DFT results

[binary-encounter-Bethe (BEB) theory on Hartree-Fock orbitals with an ωB97M-V threshold] gaseous ReCl4, name: rhenium tetrachloride (remark: not checked against measurements; Hartree-Fock's electronic state may differ from DFT's): σ_ion (total, electron impact, 70 eV) = 15.8 Å², σ_ion (total, electron impact, 100 eV) = 15.3 Å², σ_ion (total, electron impact, 200 eV) = 12.1 Å², σ_ion (total, electron impact, 500 eV) = 7.07 Å², σ_ion (total, electron impact, 1000 eV) = 4.27 Å²
[binary-encounter-Bethe (BEB) theory on Hartree-Fock orbitals with an ωB97M-V threshold] gaseous AsOI2, name: diiodooxoarsenic (remark: not checked against measurements): σ_ion (total, electron impact, 70 eV) = 14.0 Å², σ_ion (total, electron impact, 100 eV) = 13.1 Å², σ_ion (total, electron impact, 200 eV) = 9.80 Å², σ_ion (total, electron impact, 500 eV) = 5.51 Å², σ_ion (total, electron impact, 1000 eV) = 3.28 Å²
[binary-encounter-Bethe (BEB) theory on Hartree-Fock orbitals with an ωB97M-V threshold] gaseous SiOBr, name: bromooxosilicon (remark: not checked against measurements): σ_ion (total, electron impact, 70 eV) = 7.72 Å², σ_ion (total, electron impact, 100 eV) = 7.48 Å², σ_ion (total, electron impact, 200 eV) = 5.89 Å², σ_ion (total, electron impact, 500 eV) = 3.43 Å², σ_ion (total, electron impact, 1000 eV) = 2.07 Å²
[binary-encounter-Bethe (BEB) theory on Hartree-Fock orbitals with an ωB97M-V threshold] gaseous PH2(OEt), name: ethoxyphosphine (remark: not checked against measurements): σ_ion (total, electron impact, 70 eV) = 10.6 Å², σ_ion (total, electron impact, 100 eV) = 10.3 Å², σ_ion (total, electron impact, 200 eV) = 8.23 Å², σ_ion (total, electron impact, 500 eV) = 4.84 Å², σ_ion (total, electron impact, 1000 eV) = 2.93 Å²
[binary-encounter-Bethe (BEB) theory on Hartree-Fock orbitals with an ωB97M-V threshold] gaseous GeH2(OMe), name: dihydrido(methoxo)germanium (remark: not checked against measurements): σ_ion (total, electron impact, 70 eV) = 8.33 Å², σ_ion (total, electron impact, 100 eV) = 8.08 Å², σ_ion (total, electron impact, 200 eV) = 6.38 Å², σ_ion (total, electron impact, 500 eV) = 3.73 Å², σ_ion (total, electron impact, 1000 eV) = 2.26 Å²
[binary-encounter-Bethe (BEB) theory on Hartree-Fock orbitals with an ωB97M-V threshold] gaseous TiCp(OMe)3, name: (cyclopentadienyl)trimethoxotitanium (remark: not checked against measurements; Hartree-Fock's electronic state may differ from DFT's): σ_ion (total, electron impact, 70 eV) = 25.8 Å², σ_ion (total, electron impact, 100 eV) = 25.7 Å², σ_ion (total, electron impact, 200 eV) = 21.1 Å², σ_ion (total, electron impact, 500 eV) = 12.7 Å², σ_ion (total, electron impact, 1000 eV) = 7.81 Å²
[binary-encounter-Bethe (BEB) theory on Hartree-Fock orbitals with an ωB97M-V threshold] gaseous ScCl2(NHMe), name: dichloro(methylamido)scandium (remark: not checked against measurements; Hartree-Fock's electronic state may differ from DFT's): σ_ion (total, electron impact, 70 eV) = 14.5 Å², σ_ion (total, electron impact, 100 eV) = 14.1 Å², σ_ion (total, electron impact, 200 eV) = 11.1 Å², σ_ion (total, electron impact, 500 eV) = 6.50 Å², σ_ion (total, electron impact, 1000 eV) = 3.93 Å²
[binary-encounter-Bethe (BEB) theory on Hartree-Fock orbitals with an ωB97M-V threshold] gaseous IrH2, name: iridium dihydride (remark: not checked against measurements; Hartree-Fock's electronic state may differ from DFT's): σ_ion (total, electron impact, 70 eV) = 7.87 Å², σ_ion (total, electron impact, 100 eV) = 7.55 Å², σ_ion (total, electron impact, 200 eV) = 5.96 Å², σ_ion (total, electron impact, 500 eV) = 3.51 Å², σ_ion (total, electron impact, 1000 eV) = 2.13 Å²
[binary-encounter-Bethe (BEB) theory on Hartree-Fock orbitals with an ωB97M-V threshold] gaseous MoO2(OMe), name: methoxodioxomolybdenum (remark: not checked against measurements; Hartree-Fock's electronic state may differ from DFT's): σ_ion (total, electron impact, 70 eV) = 10.2 Å², σ_ion (total, electron impact, 100 eV) = 10.4 Å², σ_ion (total, electron impact, 200 eV) = 8.92 Å², σ_ion (total, electron impact, 500 eV) = 5.57 Å², σ_ion (total, electron impact, 1000 eV) = 3.46 Å²
[binary-encounter-Bethe (BEB) theory on Hartree-Fock orbitals with an ωB97M-V threshold] gaseous TaCl4I, name: tetrachloroiodotantalum (remark: not checked against measurements; Hartree-Fock's electronic state may differ from DFT's): σ_ion (total, electron impact, 70 eV) = 20.1 Å², σ_ion (total, electron impact, 100 eV) = 19.2 Å², σ_ion (total, electron impact, 200 eV) = 14.8 Å², σ_ion (total, electron impact, 500 eV) = 8.47 Å², σ_ion (total, electron impact, 1000 eV) = 5.08 Å²
[binary-encounter-Bethe (BEB) theory on Hartree-Fock orbitals with an ωB97M-V threshold] gaseous SbH2(tBu), name: (tert-butyl)dihydridoantimony (remark: not checked against measurements): σ_ion (total, electron impact, 70 eV) = 16.0 Å², σ_ion (total, electron impact, 100 eV) = 15.2 Å², σ_ion (total, electron impact, 200 eV) = 11.7 Å², σ_ion (total, electron impact, 500 eV) = 6.66 Å², σ_ion (total, electron impact, 1000 eV) = 3.99 Å²
[binary-encounter-Bethe (BEB) theory on Hartree-Fock orbitals with an ωB97M-V threshold] gaseous Sb(CF3)2, name: bis(trifluoromethyl)antimony (remark: not checked against measurements): σ_ion (total, electron impact, 70 eV) = 11.0 Å², σ_ion (total, electron impact, 100 eV) = 11.6 Å², σ_ion (total, electron impact, 200 eV) = 10.5 Å², σ_ion (total, electron impact, 500 eV) = 6.86 Å², σ_ion (total, electron impact, 1000 eV) = 4.36 Å²
[binary-encounter-Bethe (BEB) theory on Hartree-Fock orbitals with an ωB97M-V threshold] gaseous acnac, name: the neutral radical of the 4-methylamino-3-penten-2-onato ligand (remark: not checked against measurements): σ_ion (total, electron impact, 70 eV) = 16.4 Å², σ_ion (total, electron impact, 100 eV) = 16.3 Å², σ_ion (total, electron impact, 200 eV) = 13.3 Å², σ_ion (total, electron impact, 500 eV) = 7.97 Å², σ_ion (total, electron impact, 1000 eV) = 4.87 Å²
[binary-encounter-Bethe (BEB) theory on Hartree-Fock orbitals with an ωB97M-V threshold] gaseous Sn(OtBu)4, name: tetrakis(tert-butoxo)tin (remark: not checked against measurements): σ_ion (total, electron impact, 70 eV) = 50.1 Å², σ_ion (total, electron impact, 100 eV) = 49.5 Å², σ_ion (total, electron impact, 200 eV) = 40.0 Å², σ_ion (total, electron impact, 500 eV) = 23.8 Å², σ_ion (total, electron impact, 1000 eV) = 14.5 Å²
[binary-encounter-Bethe (BEB) theory on Hartree-Fock orbitals with an ωB97M-V threshold] gaseous Hf(OiPr)4, name: tetraisopropoxohafnium (remark: not checked against measurements; Hartree-Fock's electronic state may differ from DFT's): σ_ion (total, electron impact, 70 eV) = 41.0 Å², σ_ion (total, electron impact, 100 eV) = 40.7 Å², σ_ion (total, electron impact, 200 eV) = 33.1 Å², σ_ion (total, electron impact, 500 eV) = 19.8 Å², σ_ion (total, electron impact, 1000 eV) = 12.1 Å²
[binary-encounter-Bethe (BEB) theory on Hartree-Fock orbitals with an ωB97M-V threshold] gaseous Mn(OH)2, name: dihydroxomanganese (remark: not checked against measurements; Hartree-Fock's electronic state may differ from DFT's): σ_ion (total, electron impact, 70 eV) = 6.65 Å², σ_ion (total, electron impact, 100 eV) = 6.87 Å², σ_ion (total, electron impact, 200 eV) = 6.08 Å², σ_ion (total, electron impact, 500 eV) = 3.94 Å², σ_ion (total, electron impact, 1000 eV) = 2.49 Å²
[binary-encounter-Bethe (BEB) theory on Hartree-Fock orbitals with an ωB97M-V threshold] gaseous SiMe2(OEt)2, name: diethoxydimethylsilane (remark: not checked against measurements): σ_ion (total, electron impact, 70 eV) = 21.6 Å², σ_ion (total, electron impact, 100 eV) = 21.4 Å², σ_ion (total, electron impact, 200 eV) = 17.3 Å², σ_ion (total, electron impact, 500 eV) = 10.3 Å², σ_ion (total, electron impact, 1000 eV) = 6.25 Å²
[binary-encounter-Bethe (BEB) theory on Hartree-Fock orbitals with an ωB97M-V threshold] gaseous Ga(O)H, name: hydridooxogallium (remark: not checked against measurements): σ_ion (total, electron impact, 70 eV) = 5.34 Å², σ_ion (total, electron impact, 100 eV) = 5.31 Å², σ_ion (total, electron impact, 200 eV) = 4.48 Å², σ_ion (total, electron impact, 500 eV) = 2.88 Å², σ_ion (total, electron impact, 1000 eV) = 1.85 Å²
[binary-encounter-Bethe (BEB) theory on Hartree-Fock orbitals with an ωB97M-V threshold] gaseous Hacac, name: acetylacetone (enol) (remark: not checked against measurements): σ_ion (total, electron impact, 70 eV) = 13.5 Å², σ_ion (total, electron impact, 100 eV) = 13.6 Å², σ_ion (total, electron impact, 200 eV) = 11.2 Å², σ_ion (total, electron impact, 500 eV) = 6.80 Å², σ_ion (total, electron impact, 1000 eV) = 4.18 Å²
[binary-encounter-Bethe (BEB) theory on Hartree-Fock orbitals with an ωB97M-V threshold] gaseous Ru(O)H2, name: dihydridooxoruthenium (remark: not checked against measurements; Hartree-Fock's electronic state may differ from DFT's): σ_ion (total, electron impact, 70 eV) = 7.02 Å², σ_ion (total, electron impact, 100 eV) = 7.02 Å², σ_ion (total, electron impact, 200 eV) = 5.88 Å², σ_ion (total, electron impact, 500 eV) = 3.62 Å², σ_ion (total, electron impact, 1000 eV) = 2.24 Å²
[binary-encounter-Bethe (BEB) theory on Hartree-Fock orbitals with an ωB97M-V threshold] gaseous AlMe2(SiMe3), name: dimethyl(trimethylsilyl)aluminium (remark: not checked against measurements): σ_ion (total, electron impact, 70 eV) = 21.6 Å², σ_ion (total, electron impact, 100 eV) = 20.6 Å², σ_ion (total, electron impact, 200 eV) = 15.7 Å², σ_ion (total, electron impact, 500 eV) = 8.98 Å², σ_ion (total, electron impact, 1000 eV) = 5.38 Å²
[binary-encounter-Bethe (BEB) theory on Hartree-Fock orbitals with an ωB97M-V threshold] gaseous Pd(CO)2, name: dicarbonylpalladium (remark: not checked against measurements; Hartree-Fock's electronic state may differ from DFT's): σ_ion (total, electron impact, 70 eV) = 10.5 Å², σ_ion (total, electron impact, 100 eV) = 10.7 Å², σ_ion (total, electron impact, 200 eV) = 9.23 Å², σ_ion (total, electron impact, 500 eV) = 5.80 Å², σ_ion (total, electron impact, 1000 eV) = 3.62 Å²
[binary-encounter-Bethe (BEB) theory on Hartree-Fock orbitals with an ωB97M-V threshold] gaseous AlHEt2, name: diethylhydridoaluminium (remark: not checked against measurements): σ_ion (total, electron impact, 70 eV) = 14.9 Å², σ_ion (total, electron impact, 100 eV) = 14.3 Å², σ_ion (total, electron impact, 200 eV) = 11.0 Å², σ_ion (total, electron impact, 500 eV) = 6.30 Å², σ_ion (total, electron impact, 1000 eV) = 3.78 Å²
[binary-encounter-Bethe (BEB) theory on Hartree-Fock orbitals with an ωB97M-V threshold] gaseous RhMeCl, name: chloro(methyl)rhodium (remark: not checked against measurements; Hartree-Fock's electronic state may differ from DFT's): σ_ion (total, electron impact, 70 eV) = 11.9 Å², σ_ion (total, electron impact, 100 eV) = 11.6 Å², σ_ion (total, electron impact, 200 eV) = 9.35 Å², σ_ion (total, electron impact, 500 eV) = 5.56 Å², σ_ion (total, electron impact, 1000 eV) = 3.38 Å²